DFT results

Calculations on a sheet of Hf2PSe2 (R-3m) (2 layers) with OFR2 (remark: doubtful) yield a work function of 5.05 eV.